DFT results

| compound | case | functional | remark | initial-state O 1s binding-energy shift (relative to its element's mean in the defect-free film) [eV] | initial-state O 1s binding-energy shift (relative to the same atom without the defect) [eV] |
|---|---|---|---|---|---|
| amorphous InGaZnO4 | O atom (bonded to 2 In, 1 Ga and 1 Zn; 2.96 Å from the defect) at interstitial H (charge -1; as H on metal; nearest metals Ga at 1.6 Å, In at 2.5 Å, In at 2.8 Å, In at 3.1 Å and Ga at 3.2 Å) | r2SCAN | not checked against measurements; a learned potential made the glass; usually not the lowest form at this charge; without the cell's charged background, about 0.2 eV higher per unit of positive charge; with the core hole its sign may differ | 0.04 | -0.03 |